{"compound": "EuMoF₆", "space_group": "R3̄", "system": "151Eu Mössbauer effect", "method": "r²SCAN", "isomer shift against EuF3 (Eu) [mm/s]": -4.5}
{"compound": "EuAg₂SnSe₄", "space_group": "I222", "system": "151Eu Mössbauer effect", "method": "r²SCAN+rVV10", "isomer shift against EuF3 (Eu) [mm/s]": -13.9, "quadrupole coupling (Eu) [mm/s]": -5.02, "field gradient Vzz (Eu) [×10²¹ V/m²]": -3.99, "field gradient's asymmetry (Eu)": 0.10}
{"compound": "EuAgW₂O₈", "space_group": "C2/m", "system": "151Eu Mössbauer effect", "method": "r²SCAN", "isomer shift against EuF3 (Eu) [mm/s]": 1.2}
{"compound": "CsEuMgSe₃", "space_group": "Cmcm", "system": "151Eu Mössbauer effect", "method": "r²SCAN+rVV10", "isomer shift against EuF3 (Eu) [mm/s]": -3.5}
{"compound": "EuGe(PO₄)₂", "space_group": "C2/m", "system": "151Eu Mössbauer effect", "method": "r²SCAN", "isomer shift against EuF3 (Eu) [mm/s]": -15.7, "quadrupole coupling (Eu) [mm/s]": -21.48, "field gradient Vzz (Eu) [×10²¹ V/m²]": -17.1, "field gradient's asymmetry (Eu)": 0.23}
{"compound": "Eu₃Ni₄Ga₄", "space_group": "I4̄3m", "system": "151Eu Mössbauer effect", "method": "r²SCAN", "isomer shift against EuF3 (Eu) [mm/s]": -6.8, "quadrupole coupling (Eu) [mm/s]": -32.36, "field gradient Vzz (Eu) [×10²¹ V/m²]": -25.7}
{"compound": "EuRuB", "space_group": "P4/nmm", "system": "151Eu Mössbauer spectrum", "method": "r²SCAN+rVV10", "isomer shift against EuF3 (Eu) [mm/s]": -7.1, "quadrupole coupling (Eu) [mm/s]": -13.57, "field gradient Vzz (Eu) [×10²¹ V/m²]": -10.8, "field gradient's asymmetry (Eu)": 0.00}
{"compound": "Li₂EuGeS₄", "space_group": "I4̄2m", "system": "151Eu Mössbauer effect", "method": "r²SCAN", "isomer shift against EuF3 (Eu) [mm/s]": -13.4, "quadrupole coupling (Eu) [mm/s]": -1.82, "field gradient Vzz (Eu) [×10²¹ V/m²]": -1.45, "field gradient's asymmetry (Eu)": 0.00}
{"compound": "Tl₂EuP₄O₁₂", "space_group": "I4̄", "system": "151Eu Mössbauer effect", "method": "r²SCAN", "isomer shift against EuF3 (Eu) [mm/s]": -14.4, "quadrupole coupling (Eu) [mm/s]": -5.93, "field gradient Vzz (Eu) [×10²¹ V/m²]": -4.72, "field gradient's asymmetry (Eu)": 0.00}
{"compound": "NaEuPd2Sn4", "space_group": "Amm2", "system": "151Eu Mössbauer spectrum", "method": "r²SCAN", "isomer shift against EuF3 (Eu) [mm/s]": -9.8, "quadrupole coupling (Eu) [mm/s]": -9.72, "field gradient Vzz (Eu) [×10²¹ V/m²]": -7.74, "field gradient's asymmetry (Eu)": 0.97}
{"compound": "EuC₂", "space_group": "I4/mmm", "system": "151Eu Mössbauer effect", "method": "r²SCAN", "isomer shift against EuF3 (Eu) [mm/s]": -8.3, "quadrupole coupling (Eu) [mm/s]": -15.90, "field gradient Vzz (Eu) [×10²¹ V/m²]": -12.7, "field gradient's asymmetry (Eu)": 0.00}
{"compound": "Eu2O2(CN2)", "space_group": "P-3m1", "system": "151Eu Mössbauer spectrum", "method": "r²SCAN", "isomer shift against EuF3 (Eu) [mm/s]": 1.7}